Calculated properties

When an O atom (bonded to Mo) of intact adsorbed MoOCl4 on amorphous Al₂O₃ with 7.2 OH groups/nm² (surface coverage 0.90 nm⁻²) is calculated with HSE06 ΔSCF on r2SCAN+rVV10 geometries (remark: its lab check passed, but had no case like this; one small patch, and a learned potential made the glass; the surface is metastable, as it has a lower form; less sure, as electrons probably drifted into a level that the hole pulls down), the O 1s core-level binding energy (CLBE, from the surface's pre-adsorption vacuum level, aligned to one measured peak) is 537.24 eV and the O 1s core-level shift with respect to the substrate line is 1.25 eV. When a surface O atom (bonded to Si, and to Si of the adsorbate; 0.9 Å below the adsorbate-free surface's top heavy atom) beside reacted SiH3(NiPr2) (split into C6H16NSi (on O) and H (on Si)) on dried a-SiO₂ with strained, exposed Si atoms and 1.4 free OH groups per nm² (surface coverage 0.69 nm⁻²) is calculated with HSE06 ΔSCF on r2SCAN+rVV10 geometries (remark: its lab check passed, but had no case like this; one small patch, and a learned potential made the glass; the surface is metastable, as it has a lower form; other products may be lower), the O 1s core-level binding energy (CLBE, from the surface's pre-adsorption vacuum level, aligned to one measured peak) is 537.46 eV and the O 1s core-level shift with respect to the substrate line is -0.70 eV. When a surface O atom (bonded to H and 2 Hf; 0.2 Å above the adsorbate-free surface's top heavy atom) beside reacted H2O (split into OH (on Hf) and H (on O)) on bare monoclinic HfO2(001) (coverage 0.95 per nm²) is calculated with r2SCAN ΔSCF on r2SCAN+rVV10 geometries (remark: its lab check passed, but had no case like this; the surface is metastable, as it has a lower form; other products may be lower), the O 1s core-level binding energy (CLBE, from the surface's pre-adsorption vacuum level, aligned to one measured peak) is 537.75 eV, the O 1s core-level shift with respect to the substrate line is 1.70 eV, the O 1s BE shift from the substrate line (initial-state part only) is 0.51 eV and the relaxation contribution to the O 1s chemical shift with respect to the substrate peak is 1.19 eV. We ran r2SCAN ΔSCF on r2SCAN+rVV10 geometries on an O atom (bonded to H and C; donating an H bond to O) of intact adsorbed HCOOH on pristine surface of amorphous InGaZnO₄ (surface coverage 0.86 nm⁻²) (remark: its lab check passed, but had no case like this; one small patch, and a learned potential made the glass; at best metastable, as a reacted form is lower) and found that its O 1s core-level binding energy (CLBE, from the surface's pre-adsorption vacuum level, aligned to one measured peak) is 539.80 eV, its O 1s core-level shift with respect to the substrate line is 3.76 eV, its O 1s BE shift from the substrate line (initial-state part only) is 2.03 eV and its relaxation contribution to the O 1s chemical shift with respect to the substrate peak is 1.73 eV.